Computed values

| Compound | Symmetry | System | Method | Result |
|---|---|---|---|---|
| Li16Fe8AlB7O32 | No. 5 | - | HSE06 | E_form -2.19 eV per atom |
| Sr5Ga6O14 | P21/c | Sn on Ga's site | the study of a defect (r²SCAN, against HSE06's band edges, with one trapped carrier's self-interaction removed) | defect formation energy for a midgap Fermi level, minimized over the allowed atomic chemical potentials 0.22 eV |
| RbSr3Pt8 | No. 160 | - | r²SCAN | elongation of the crystal's equilibrium form 1; flatness of the Wulff polyhedron 1.226; percentage area of the main crystallographic form in the equilibrium habit 26 %; area-weighted mean surface energy from the Wulff construction 1.01 J/m2; ΔEf (5 nm particle) -0.613 eV per atom; Wulff shape sphericity Ψ 0.94 |
| TaZn7Ge8As12P4 | P1 | - | HSEsol | maximum on-site magnetic moment 0.40 Bohr magnetons; Js 0.02 T |